| Crystal | System | Theory | Remark | Result |
|---|---|---|---|---|
| pristine β-Si<sub>3</sub>N<sub>4</sub>(0001) | surface Si atom (bonded to H and 3 N; 0.2 Å below the adsorbate-free surface's top heavy atom; Si-N 1.64 to 1.79 Å; one of 2 alike) beside reacted trisilylamine (split into H6NSi3 (on N and Si) and 3 × H (on Si)), areal coverage of 0.67 per square nanometer | r2SCAN ΔSCF on r2SCAN+rVV10 geometries | its lab check passed, but had no case like this; the surface is metastable, as it has a lower form; other products may be lower | E<sub>B</sub>(Si 2p3/2) (adsorbate-free surface E<sub>vac</sub> = 0, calibrated to one experimental line) 105.84 eV; Si 2p3/2 CLS relative to the substrate component -0.97 eV; Si 2p3/2 CLS in the initial-state approximation, relative to the substrate peak -1.01 eV; Si 2p3/2 XPS shift due to final-state effects, measured from the substrate's own peak 0.04 eV |
| Si<sub>0.5</sub>Ge<sub>0.5</sub>(100) with all dimers as OH–Si–Ge–H, alternating in orientation along the row | surface Si atom (bonded to O, Si and Ge, and to O of the adsorbate; 1.4 Å below the adsorbate-free surface's top heavy atom) beside reacted RuO4 (split into O2Ru (on Ge and Si), O (on Si) and O (on Ge and Si)), areal coverage of 0.82 per square nanometer | PBEsol ΔSCF on r2SCAN+rVV10 geometries | its lab check passed, but had no case like this; one random arrangement of the alloy; other products may be lower | E<sub>B</sub>(Si 2p3/2) (adsorbate-free surface E<sub>vac</sub> = 0, calibrated to one experimental line) 104.85 eV; Si 2p3/2 CLS relative to the substrate component 1.09 eV |